CuFeO(PO4) (C2/c) was studied in a study of an altermagnet's splitting in HSE06 (with r2SCAN's k-mesh correction) (remark: from a coarse k-mesh), where its mean altermagnetic splitting in HSE06 equals 0.086 eV.